Task: estimate the HSE06 result for an O vacancy with added NH near the interface of amorphous SiO2 on amorphous InGaZnO4 (0.7 Å into the amorphous InGaZnO4 from interface 2) (remark: one site in one model; not checked against measurements).
Answer: binding energy (positive if bound) relative to a free NH radical (charge 0 before and after) 5.78 eV